Q: What does DFT-r2SCAN give for Sc$_{6}$CoBi$_{2}$ in P$\bar{6}$2m?
A: The D$_{calc}$ is 6.04 g/cm3, the formation energy with respect to competing phases is 8 meV/atom, the E$_{coh}$ is 4.22 eV/atom and the density of states at the Fermi level is 0.60 per eV per atom.

Task: estimate the DFT-r2SCAN result for KVBr$_{3}$ in Pnma.
Answer: D$_{calc}$ 3.70 g/cm3, formation energy with respect to competing phases -4 meV/atom and E$_{coh}$ 3.48 eV/atom

Q: What does DFT-r2SCAN give for LiMnSe2 in P3m1?
A: The D$_{calc}$ is 3.80 g/cm3, the formation energy with respect to competing phases is 179 meV/atom, the E$_{coh}$ is 3.31 eV/atom and the density of states at the Fermi level is 0.48 per eV per atom.

Task: estimate the r2SCAN+rVV10 result for BaTaO$_{2}$(OH)$_{3}$ in P1.
Answer: D$_{calc}$ 6.22 g/cm3 and E$_{coh}$ 5.47 eV/atom

Q: What does r2SCAN+U give for Cs$_{3}$NiO$_{2}$(O$_{2}$)$_{2}$ in P$\bar{1}$?
A: The D$_{calc}$ is 4.00 g/cm3 and the formation energy with respect to competing phases is 10 meV/atom.

Q: What does r2SCAN+rVV10 give for copper(I) orthovanadate in I$\bar{4}$2m?
A: The D$_{calc}$ is 5.59 g/cm3, the formation energy with respect to competing phases is 63 meV/atom and the E$_{coh}$ is 4.95 eV/atom.

Q: What does DFT-r2SCAN give for MgMnCoNi in F$\bar{4}$3m?
A: The D$_{calc}$ is 6.48 g/cm3, the E$_{coh}$ is 3.62 eV/atom and the density of states at the Fermi level is 0.71 per eV per atom.

Task: estimate the DFT-r2SCAN result for Pb$_{2}$SnF$_{6}$ in P3.
Answer: D$_{calc}$ 7.23 g/cm3 and E$_{coh}$ 4.03 eV/atom